Computed values

alpha-quartz silicon(IV) oxide [P3$_{2}$21, No. 154], phosphorus substitutional on oxygen, charge +1, spin 1, about C1 symmetry, nucleus: O with 2 Si at 1.59 to 1.62 Å, 3.09 Å from the atom with the most spin; DD-PBE0 on HSE06 geometries (remark: the ground state is unsure); isotropic ¹⁷O hyperfine coupling a: -3.90 MHz; axial ¹⁷O hyperfine coupling b (A∥ = a + 2b): -2.63 MHz; quadrupole coupling eQVzz/h of ¹⁷O: -5.47 MHz; net spin on the atom (in its Voronoi cell): 0.033 electrons
bare, unpassivated amorphous InGaZnO$_{4}$, surface O atom (bonded to Ga, and to Mo of the adsorbate; 0.2 Å below the adsorbate-free surface's top heavy atom) beside intact adsorbed MoF6, coverage 0.86 per nm²; r²SCAN on r²SCAN+rVV10 geometries (remark: one small patch, and a learned potential made the glass; partly dissociated, with a bond stretched by over 18%; a bond of the surface opens); Bader charge of O (ground state): -0.94 e